Simulation summary

According to r2SCAN+rVV10, non-polar orthorhombic (Pbcn) HfO2 (clamped to the polar phase's (101) plane at +2% biaxial strain, in its own lowest orientation) has an effective CN of Hf of 5.8, a mean bond distance of Hf to its bonded neighbours of 2.072 Å, an effective CN of O of 2.9 and a mean bond distance of O to its bonded neighbours of 2.072 Å. At the r2SCAN+rVV10 level, a (101) superlattice of rutile TiO2 and HfO2 (2 and 1 cation planes in turn, stress-free, space group P21/c) (remark: not checked against measurements; the rutile cell can't hold a distortion that may lower it) shows an effective coordination number (ECN) of hafnium of 6, a maximum Hf displacement from the ideal position of 0.00 Å and a maximum O displacement from the ideal position of 0.14 Å. At the r2SCAN+rVV10 level, non-polar orthorhombic (Pbcn) HfO2 with Se on 6.25% of the anion sites (Hf32O60Se4 cell at its equilibrium lattice parameters) shows an effective CN of Hf of 5.5, a mean bond distance of Hf to its bonded neighbours of 2.093 Å, an effective CN of O of 2.9, a mean bond distance of O to its bonded neighbours of 2.091 Å, an effective CN of Se of 3.9 and a mean bond distance of Se to its bonded neighbours of 2.630 Å. At the r2SCAN+rVV10 level, Hf-doped SrTiO3 perovskite (1 Hf replacing Ti per 4 f.u.) ((111)-oriented film, in-plane lattice parameters fixed to those of SrRuO3, space group P1) (remark: not checked against measurements; for one orientation of the dopants) shows an effective coordination number (ECN) of hafnium of 6, a maximum Hf displacement from the ideal position of 0.02 Å, an average Ti–ligand bond length of 1.948 Å, a smallest nearest-neighbor distance around Ti of 1.867 Å, an effective coordination number (ECN) of titanium of 5.9 and a maximum Ti displacement from the ideal position of 0.10 Å. According to r2SCAN+rVV10, monoclinic (P21/c) HfO2 with uncompensated vacancies on 1.56% of the O sites (stress-free, Hf32O63 cell) has an effective CN of Hf of 6.6, a mean bond distance of Hf to its bonded neighbours of 2.124 Å, an effective CN of O of 3.4 and a mean bond distance of O to its bonded neighbours of 2.125 Å. At the r2SCAN+rVV10 level, the RP-type layered perovskite Ca3Hf2O7 ((001) film at +2% biaxial strain, space group Cmc21) (remark: not checked against measurements) shows an effective coordination number (ECN) of hafnium of 6, a maximum Hf displacement from the ideal position of 0.14 Å and a maximum O displacement from the ideal position of 0.66 Å. At the r2SCAN+rVV10 level, Hf0.5Zr0.5O2 in the tetragonal P42/nmc phase (in-plane lattice fixed to the polar phase's (111) plane at -3% biaxial strain, most stable orientation of this phase, one Hf16Zr16O64 special quasirandom structure) (remark: the tetragonal cell is distorted, and is tetragonal only on average) shows an effective CN of Hf of 6.1, a mean bond distance of Hf to its bonded neighbours of 2.114 Å, an effective CN of Zr of 6.1, a mean bond distance of Zr to its bonded neighbours of 2.124 Å, an effective CN of O of 3.1 and a mean bond distance of O to its bonded neighbours of 2.123 Å. According to r2SCAN+rVV10, non-polar orthorhombic (Pbcn) HfO2 with N on 3.12% of the anion sites and compensating vacancies on 1.56% of the O sites (Hf32O61N2 cell at its equilibrium lattice parameters) has an effective CN of Hf of 5.7, a mean bond distance of Hf to its bonded neighbours of 2.080 Å, an effective CN of O of 2.9, a mean bond distance of O to its bonded neighbours of 2.083 Å, an effective CN of N of 2.8 and a mean bond distance of N to its bonded neighbours of 2.007 Å. According to r2SCAN+rVV10, a rutile cell of 8 TiO2 formula units in which hafnium replaces 1 of the titanium atoms ((110) film clamped to the lattice of IrO2, space group Imm2) (remark: not checked against measurements; functionals give different space groups; for one orientation of the dopants) has an effective coordination number (ECN) of hafnium of 5.8, a maximum Hf displacement from the ideal position of 0.08 Å and a maximum O displacement from the ideal position of 0.10 Å. At the r2SCAN+rVV10 level, polar orthorhombic (Pca21) Hf0.75Zr0.25O2 with uncompensated vacancies on 6.25% of the O sites (stress-free, one quasi-random Hf24Zr8O60 cell) shows an effective CN of Hf of 6.5, a mean bond distance of Hf to its bonded neighbours of 2.128 Å, an effective CN of Zr of 5.7, a mean bond distance of Zr to its bonded neighbours of 2.139 Å, an effective CN of O of 3.4 and a mean bond distance of O to its bonded neighbours of 2.129 Å. At the r2SCAN+rVV10 level, the 8-formula-unit anatase TiO2 supercell with 6 Hf substituted for Ti (one SQS realization, zero-stress geometry, s.g. C2/m) (remark: not checked against measurements) shows an effective coordination number (ECN) of hafnium of 5.9, a maximum Hf displacement from the ideal position of 0.06 Å and a maximum O displacement from the ideal position of 0.17 Å. According to r2SCAN+rVV10, polar orthorhombic (Pca21) HfO2 with uncompensated vacancies on 3.12% of the O sites ((111) film at 0% biaxial strain, Hf32O62 cell) has an effective CN of Hf of 6.6, a mean bond distance of Hf to its bonded neighbours of 2.128 Å, an effective CN of O of 3.4 and a mean bond distance of O to its bonded neighbours of 2.127 Å. According to r2SCAN+rVV10, anatase TiO2 with 1 Hf for Ti in 8 formula units ((001) film at 0% biaxial strain, space group P-42m) (remark: not checked against measurements) has an effective coordination number (ECN) of hafnium of 5.9, a maximum Hf displacement from the ideal position of 0.00 Å and a maximum O displacement from the ideal position of 0.11 Å. At the r2SCAN+rVV10 level, polar orthorhombic (Pca21) Hf0.5Zr0.5O2 with uncompensated vacancies on 1.56% of the O sites ((001) film at +2% biaxial strain, one quasi-random Hf16Zr16O63 cell) shows an effective CN of Hf of 6.6, a mean bond distance of Hf to its bonded neighbours of 2.144 Å, an effective CN of Zr of 6.4, a mean bond distance of Zr to its bonded neighbours of 2.156 Å, an effective CN of O of 3.4 and a mean bond distance of O to its bonded neighbours of 2.150 Å. According to r2SCAN+rVV10, Hf-doped SrTiO3 perovskite (1 Hf replacing Ti per 4 f.u.) (film orientation: (111), biaxial strain: 0%, SG: P1) (remark: not checked against measurements; for one orientation of the dopants) has an effective coordination number (ECN) of hafnium of 6, a maximum Hf displacement from the ideal position of 0.03 Å, an average Ti–ligand bond length of 1.950 Å, a smallest nearest-neighbor distance around Ti of 1.861 Å, an effective coordination number (ECN) of titanium of 5.8 and a maximum Ti displacement from the ideal position of 0.12 Å. At the r2SCAN+rVV10 level, orthorhombic (oIII, Pca2_1) HfO2 with 4.69% of its oxygen sites left vacant without charge compensation (Hf32O61 cell at its equilibrium lattice parameters) shows an effective CN of Hf of 6.4, a mean bond distance of Hf to its bonded neighbours of 2.127 Å, an effective CN of O of 3.4 and a mean bond distance of O to its bonded neighbours of 2.126 Å.